[HSE06 ΔSCF on r2SCAN+rVV10 geometries] amorphous SiO2 with 4.1 OH per nm², C atom (in C6H15O3Si; bonded to 2 H, O and C; one of 3 alike) of the adsorbed product of the step O-H* + Si(OEt)4 → O-Si(OEt)3* + EtOH, coverage 0.69 per nm² (remark: its lab check passed, but had no case like this; one small patch, and a learned potential made the glass; the surface is metastable, as it has a lower form; the product may have lower forms): C 1s core-level binding energy (CLBE, from the surface's pre-adsorption vacuum level, aligned to one measured peak) = 292.09 eV
[r2SCAN ΔSCF on r2SCAN+rVV10 geometries] gaseous bis(1-dimethylamino-2-methyl-2-propoxo)germanium (Ge(dmamp)2), C atom (bonded to O and 3 C; C-O 1.41 Å, C-C 1.53 to 1.54 Å), isolated molecule: C 1s binding energy (referenced to the vacuum level, calibrated to one measured line) = 291.31 eV, XPS chemical shift of C 1s vs. C bonded to 4 H in CH4(g) = 0.47 eV, initial-state term of ΔEB(C 1s) relative to C attached to 4 H in CH4 gas = 1.87 eV, final-state relaxation contribution to the C 1s chemical shift from carbon bonded to 4 hydrogen atoms in the free CH4 molecule = -1.40 eV
[HSE06 ΔSCF on r2SCAN+rVV10 geometries] monoclinic HfO2(-111) hydroxylated to 2.3 bridged and 2.3 terminal OH groups/nm², C atom (in C9H17HfN2; bonded to 3 H and N; one of 4 alike) of the adsorbed product of the step O-H* + HfCp(NMe2)3 → O-Hf(C5H5)(NMe2)2* + HNMe2, areal coverage of 0.76 per square nanometer (remark: its lab check passed, but had no case like this; the product may have lower forms): C 1s core-level binding energy (CLBE, from the surface's pre-adsorption vacuum level, aligned to one measured peak) = 290.28 eV
[PBEsol ΔSCF on r2SCAN+rVV10 geometries] Si-terminated bare CoSi2(111) surface (outermost trilayer Si-Co-Si), C atom (in C4F5; bonded to 2 C, and to Co of the surface) of reacted hexafluorobutadiene (split into C4F5 (on Co and Si) and F (on Si)), areal coverage of 0.91 per square nanometer (remark: its lab check passed, but had no case like this; other products may be lower): EB(C 1s) (EF = 0, calibrated to one experimental line) = 283.36 eV
[r2SCAN ΔSCF on r2SCAN+rVV10 geometries] clean Ru(0001), C atom (in C3H7Cl2Si; bonded to 2 H, C and Si) of reacted Si(nPr)Cl3 (split into C3H7Cl2Si (on Ru) and Cl (on Ru)), areal coverage of 0.99 per square nanometer (remark: its lab check passed, but had no case like this; other products may be lower): EB(C 1s) (EF = 0, calibrated to one experimental line) = 283.97 eV
[HSE06 ΔSCF on r2SCAN+rVV10 geometries] clean MgO(100), C atom (bonded to 3 H and Si; one of 3 alike) of intact adsorbed SiMe3(NMe2), areal coverage of 0.71 per square nanometer (remark: its lab check passed, but had no case like this): C 1s core-level binding energy (CLBE, from the surface's pre-adsorption vacuum level, aligned to one measured peak) = 289.24 eV
[RPBE ΔSCF on r2SCAN+rVV10 geometries] pristine (001) facet of C54-type TiSi2, C atom (in C4F3; bonded to F and 2 C) of reacted hexafluorobutadiene (split into C4F3 (on Si and Ti) and 3 × F (on Ti)), areal coverage of 0.64 per square nanometer (remark: its lab check passed, but had no case like this; the thin slab distorts; the surface is metastable, as it has a lower form; other products may be lower): EB(C 1s) (EF = 0, calibrated to one experimental line) = 286.00 eV
[RPBE ΔSCF on r2SCAN+rVV10 geometries] clean Ir(111), C atom (in C2H6B; bonded to 3 H and B, and to Ir of the surface) of reacted BMe3 (split into C2H6B (on Ir) and CH3 (on Ir)), areal coverage of 0.98 per square nanometer (remark: its lab check passed, but had no case like this; other products may be lower): EB(C 1s) (EF = 0, calibrated to one experimental line) = 283.54 eV